Calculations on the gas-phase reaction Si(nPr)Cl3 + NH3 → SiCl3(NH2) + C3H8 with PBE0-D3(BJ) yield a heat of reaction at 298 K (ΔH, negative if exothermic) of -47.1 kJ mol⁻¹ and a ΔS of reaction at T = 298 K and p = 1 bar of 22 J/(mol K).
Calculations on the gas-phase reaction Al(C2H5)2Cl → Al(C2H5)2 + Cl with RPBE//PBE0-D3(BJ) (remark: not checked against measurements) yield a ΔH_rxn at 298 K of 468.9 kJ mol⁻¹.